DFT results

We ran r²SCAN on an O atom (bonded to 2 In, 1 Ga and 1 Zn; 2.60 Å from the defect) at interstitial H (charge +1; as a hydroxyl; nearest metals Zn at 2.3 Å, In at 2.7 Å, In at 2.7 Å, In at 2.8 Å and Zn at 3.0 Å) in melt-quenched amorphous InGaZnO4 (quench rate 3 K/ps) (remark: such values missed their lab check; a learned potential made the glass) and found that its quadrupole coupling C_Q of ¹⁷O is -2.83 MHz and its field-gradient asymmetry η is 0.63.

When F2 adsorbate on non-crystalline SiO2 with an areal density of 4.1 Si-CH3 groups per nm² (associative (non-dissociative) adsorption at 0.69 nm⁻²) is calculated with ωB97M-V//r2SCAN+rVV10 (remark: not checked against measurements; one small patch, and a learned potential made the glass; at best metastable, as a reacted form is lower in r2SCAN+rVV10), the adsorption energy (negative if bound) is -0.14 eV.